First-principles data

Formula	Space group	System	Method	Remark	Result
SrCu3Ga2	Cmcm	-	r2SCAN meta-GGA	-	net moment 0.0 μB per atom
BiSb24As7S48	Cm, #8	-	r2SCAN meta-GGA	-	energy of formation -0.3 eV per atom
yttrium orthovanadate (YVO4)	Cmcm, #63	(111)-oriented surface	r2SCAN meta-GGA	-	surface energy 0.8 J/m²
niobium monosulfide (NbS)	P-6m2, #187	(0001)-oriented surface	r2SCAN meta-GGA	-	surface energy 1.1 J/m²
Y2Rh2Ga	Immm, #71	-	r2SCAN meta-GGA	-	bulk modulus 114 GPa
Cs3InO3	C2/m, #12	-	r2SCAN meta-GGA	-	density 5.25 g/cm³; energy above competing phases 8 meV/atom; cohesive energy 3.36 eV/atom
Sn2SiO6	C2/c, #15	-	r2SCAN meta-GGA	-	density 3.88 g/cm³; energy above competing phases 261 meV/atom; cohesive energy 5.13 eV/atom
Li3URh4	P4/mmm	-	r2SCAN meta-GGA	-	elongation of the equilibrium shape 1; flatness of the equilibrium shape 1.16; share of the equilibrium shape on its main form of face 40 %; mean surface energy of the equilibrium shape 1.136 J/m²; formation energy of a 5 nm particle -0.290 eV per atom; sphericity of the equilibrium shape 0.94
MgZrAg	P4/nmm, #129	-	r2SCAN meta-GGA	-	energy of formation -0.1 eV per atom
quadruple perovskite CeCu3Mn4O12	-	-	r2SCAN meta-GGA	the magnetic order is undecided	net moment 0.5 μB per atom
Zn4SeS3	P-43m, #215	-	r2SCAN meta-GGA	-	energy of formation -0.9 eV per atom
copper magnesium tin selenide (Cu2MgSnSe4)	I-4, #82	-	HSE06 hybrid DFT	-	calculated least direct gap 0.97 eV; calculated band gap with spin-orbit coupling 0.89 eV